Computed values

With r2SCAN+rVV10, we obtain for the band of the rock of CH3 bonded to Si (the highest in wavenumber of 3 such; 3 modes per cell) at the reacting site before the step O-SiMe3* + AlMe2(OiPr) → O-AlMe(OiPr)* + SiMe4 (earlier: SiMe3(NMe2) binds at O-H and loses NMe2 as HNMe2) on (101)-oriented alpha-cristobalite SiO2 with 4.9 Q3 Si-OH surface sites per nm² (1.6 nm² cell) (remark: such values missed their lab check in r2SCAN+rVV10) a harmonic frequency ω of the band's lowest-frequency mode of 852 cm-1, an upper end of the band's harmonic frequency range of 875 cm-1, a vibrational wavenumber (harmonic, probing field normal to the surface) of 874 cm-1 and a ν̃_harm for in-plane polarised light of 856 cm-1.
Calculations on the band of the antisymmetric C-H stretch of CH3 bonded to C (2 modes per cell) at the reacting site after the step Pt(MeCp)Me3 → Pt(MeCp)Me2* + Me* on Ru(0001), with a quarter layer of O in hcp hollows (2×2) (1.0 nm² cell) with r2SCAN+rVV10 (remark: such values missed their lab check in r2SCAN+rVV10; the product may have lower forms) yield a harmonic frequency ω of the band's lowest-frequency mode of 3079 cm-1 and an upper end of the band's harmonic frequency range of 3109 cm-1.
With r2SCAN+rVV10, we obtain for the band of the Al-O stretch of OH bonded to Al (mixed with the bend of OH bonded to Al; motion of the slab's own bonds; 4 modes per cell) at the reacting site before the step O-H* + MoO2Cl2 → O-MoO2Cl* + HCl on AlN(10-10) surface with each top-layer Al capped by one OH and each top-layer N by one H (0.9 nm² cell) a harmonic frequency ω of the band's lowest-frequency mode of 758 cm-1 and an upper end of the band's harmonic frequency range of 792 cm-1.
With r2SCAN+rVV10, we obtain for the band of the bend of SiH bonded to three Si (6 modes per cell) at the reacting site after the step Si-H* + Hf(OMe)4 → Si-Hf(OMe)3* + MeOH on H-saturated Si(100)-2×1 (two H per dimer, one on each Si) (1.2 nm² cell) (remark: the product may have lower forms) a harmonic frequency ω of the band's lowest-frequency mode of 610 cm-1 and an upper end of the band's harmonic frequency range of 637 cm-1.